Computed values

1. oxygen interstitial in a-InGaZnO4, site hosting a peroxide anion at net defect charge 0, cation–O distances 1.88 Å (Ga) and 2.07 Å (Zn) for one atom, 2.00 and 2.22 Å (both Zn) for the other: HISS (remark: a learned potential made the glass; not checked against measurements, and a related check on crystals missed; a single hole may be bound too weakly; one site in one model; includes a lasting rearrangement of the glass; a lower form of another sort isn't counted) transition level below conduction band (0/-1) 1.15 eV
2. oxygen interstitial defect in a-In-Zn-O, In/Zn = 2/1, at a site where it rests at charge 0 as a peroxide ion, with O bonded to In at 2.26 Å, In at 2.31 Å, In at 2.34 Å, and O bonded to In at 2.22 Å, In at 2.33 Å, Zn at 2.47 Å: HSE06 (remark: a learned potential made the glass; not checked against measurements, and a related check on crystals missed; a single hole may be bound too weakly; one site in one model; includes a lasting rearrangement of the glass) transition level below conduction band (0/-1) 0.30 eV